At the r2SCAN meta-GGA level, a Ga atom (bonded to 4 O; 3.99 Å from the defect) at interstitial H (charge -1; as a hydroxyl; nearest metals Zn at 2.4 Å, Ga at 2.5 Å, Ga at 2.5 Å, In at 2.7 Å and Zn at 3.2 Å) in amorphous InGaZnO4 (remark: such values missed their lab check; a learned potential made the glass; metals trap two of the electrons, and in HSE06 such forms are almost never as stable as charge +1; includes a lasting rearrangement of the glass) shows a ⁷¹Ga quadrupole coupling C_Q (eQV_zz/h) of 13.3 MHz and an asymmetry ηQ of the quadrupole coupling tensor of 0.77. According to ωB97M-V//r2SCAN+rVV10, Al(NMe2)3 adsorbed on amorphous SiO2 with 4.1 OH per nm² (coverage 0.69 per nm², intact) (remark: the same calculation in r2SCAN+rVV10 missed its lab check; one small patch, and a learned potential made the glass; counts from the monomer, though the vapour can be largely dimers; the surface is metastable, as it has a lower form; at best metastable, as a reacted form is lower in r2SCAN+rVV10) has an electronic adsorption energy ΔE_ads, exothermic negative of -1.59 eV. At the optB86b-vdW on r2SCAN geometries level, vacancy-assisted Ag migration in TaSi2 [P6_222] (substitutional on the Ta site, paired with V_Ta) (remark: the same calculation in r2SCAN missed its lab check; an upper bound; a lower path may be missing) shows an activation energy for diffusion with a frozen-in vacancy concentration of 5.17 eV. According to HSE06 hybrid DFT, a near-interface N dangling bond back-bonded to three Ga for Si3N4 on polar GaN faces (0.8 Å into the GaN from interface 2, the N face, (000-1), of GaN against Si3N4, total charge +1, reaction: N-H + H on an anion → bare N + H2) (remark: one path at one site in one model; a doubtful saddle; no saddle lies above both ends; a lower spin state wasn't relaxed; not checked against measurements) has a ΔE‡ (forward) of 5.76 eV. According to r2SCAN+rVV10, the anatase polymorph of TiO2 with 1 Sr and 2 Ta incorporated substitutionally at Ti sites for every 8 formula units (space group P1, fully optimized lattice, most stable atomic arrangement found) (remark: not checked against measurements) has an O character of the VBM of 0.94, a Ti character of the VBM of 0.05 and a Ti weight at the conduction band minimum (CBM) of 0.93. At the r2SCAN+rVV10 level, tetragonal (P42/nmc) ZrO2 doped with 12.5 at.% Ti (cation basis) (lattice-matched to the polar phase's (001) plane under 0% biaxial strain, own minimum-energy orientation, cation disorder from a single Zr28Ti4O64 SQS) (remark: the tetragonal cell is distorted, and is tetragonal only on average) shows a V per cation of 33.47 Å³ and a (σxx + σyy)/2 with z along the plane normal, tensile positive of -1.1 GPa. According to DD-PBE0 on HSE06 geometries, a complex of a vacant Ga site and As on the N site in GaN (charge -2, spin 1/2, about Cs symmetry, nucleus: Ga with 3 N at 1.95 to 1.97 Å and 1 As at 2.36 Å, 2.36 Å from the atom with the most spin, mean of 2 alike) (remark: the isotropic part lacks core polarization) has a gallium-69 contact hyperfine constant of 85.8 MHz and an axial hyperfine coupling constant b of ⁶⁹Ga (with A∥ = a + 2b) of 11.9 MHz. At the r2SCAN+rVV10//rev-vdW-DF2 level, the surface reaction NH3_ads → NH2_ads + H_ads on Ru(0001) with 5.9 × 10¹⁴ cm⁻² of preadsorbed NH (periodic surface cell of 1.02 square nanometres) (remark: the same calculation in rev-vdW-DF2 missed its lab check on clean surfaces' barriers; any barrier to entering the layer is left out) shows a saddle-point energy with respect to the gaseous reactant of 0.17 eV. At the r2SCAN+rVV10 level, tetrakis(dimethylamido)zirconium adsorbed on bare (0001) face of cobalt (0.84 nm² periodic slab model) (remark: crowded by its periodic images) shows a change in the cell's dipole moment on adsorption (positive if its positive end points outward) of 0.77 e Å, a ΔΦ of -1.65 eV, a zero-point energy correction to the adsorption energy of 0.07 eV and an entropy of adsorption in the harmonic approximation at 250 °C and 1 bar of -289 J/(mol K). At the scalar-relativistic r2SCAN level, the Mn + Ni system (two neutral atoms in free space) (lowest-energy electronic solution found, vs. two non-interacting atoms) (remark: not checked against measurements) shows a potential energy of interaction with the atoms 0.6 Å apart of 582.0 eV, a potential energy of interaction with the atoms 0.7 Å apart of 320.0 eV, a potential energy of interaction with the atoms 0.8 Å apart of 185.6 eV, a potential energy of interaction with the atoms 0.9 Å apart of 109.8 eV, a potential energy of interaction with the atoms 1 Å apart of 64.96 eV and a potential energy of interaction with the atoms 1.1 Å apart of 38.66 eV. According to HSE06 on r2SCAN+rVV10 geometries, scandium-doped GaN, hexagonal BN-like polymorph with planarity enforced, 33.3% cation-site doping (in-plane lattice fixed to that of wurtzite (0001) at +3% biaxial strain, one Ga32Sc16N48 special quasirandom structure) (remark: not checked against measurements) has an energy of the highest occupied state measured from the wurtzite film's, with the anions as the common reference of 0.58 eV and a bottom of the conduction band relative to that in the wurtzite film after aligning at the anion sites of 0.30 eV. At the a collision-limit estimate on r2SCAN-D4//PBE0-D3(BJ) level, the gas-phase reaction Fe(dmae)3 → Fe(dmae)2 + dmae (dmae: 2-dimethylaminoethoxo) (remark: not checked against measurements; a ground state's spin is unsure) shows a log10(k∞,max/s⁻¹) at 200 °C of -8.2, a log10(k∞,max/s⁻¹) at 300 °C of -3.1 and a log10(k∞,max/s⁻¹) at 400 °C of 0.5. According to harmonic transition-state theory on RPBE//rev-vdW-DF2, SiH2CH3* dissociation to SiHCH3* + H* at the (111) surface of nickel has a log10 k_fwd (s⁻¹) at 200 °C of 13.0, a log10 k_fwd (s⁻¹) at 300 °C of 13.1, a log10 k_fwd (s⁻¹) at 400 °C of 13.1 and a log10(k_rev/s⁻¹) at 300 °C, per site at unit coverages of 10.5. According to RPBE on rescaled r2SCAN geometries, a free-standing 1.1 nm thick (100) film of Mo [Im-3m] (7 atomic layers, 300 K, current along [011]) (remark: not checked against measurements; functionals differ widely on its moments) has a ballistic conductance per width G/W at -0.2 eV relative to the Fermi level of 10.9 G₀/nm, a ballistic conductance per width G/W at -0.1 eV relative to the Fermi level of 13.5 G₀/nm, a ballistic conductance per width G/W at +0.1 eV relative to the Fermi level of 14.5 G₀/nm and a ballistic conductance per width G/W at +0.2 eV relative to the Fermi level of 14.4 G₀/nm. According to ωB97M-V//ωB97X-D3(BJ), the gas-phase dissociation ZnH(OMe)⁺ → ZnH⁺ + OCH3 (remark: not checked against measurements) has a reaction energy for dissociation at 0 K of 2.16 eV. At the DD-r2SCAN level, Al on Hf's site next to N on O's site in HfO2 [Pca21] (in its lowest form at each charge) (remark: not checked against measurements) shows a ΔV_rel (q = -1, EF = EV) of -0.9 Å³ and a relaxation volume at charge -1, Fermi level at the bottom of the conduction band of -2.7 Å³.